Simulation summary

gas-phase reaction PHMe2 → PMe2 + H | a collision-limit estimate on ωB97M-V//PBE0-D3(BJ) (remark: not checked against measurements) | upper limit of log10 k∞ (k∞ in s⁻¹) at 200 °C -20.4 | upper limit of log10 k∞ (k∞ in s⁻¹) at 300 °C -14.0 | upper limit of log10 k∞ (k∞ in s⁻¹) at 400 °C -9.4
NH4⁺-assisted cleavage by F⁻ of the Si–O bond in a Si(OH)2F-OSiH3 cluster representing SiO2 in water, 3 additional explicit water molecules, 1 M preassociated etchant, associative pathway | ωB97M-V/SMD//B3LYP-D4 (remark: this method missed its lab check) | complexation free energy at 25 °C (reactant complex minus separated reactants) 8.1 kJ/mol | Gibbs free energy of the first transition state (Si-F bond formation) relative to the separated reactants at 25 °C 24.7 kJ/mol | Gibbs energy of the addition intermediate at 25 °C measured from the isolated reactants 1.1 kJ/mol | ΔG of TS2 vs. separated reactants (Si–O cleavage, 25 °C) 62.7 kJ/mol | ΔG_PC relative to isolated reactants (T = 25 °C) 21.0 kJ/mol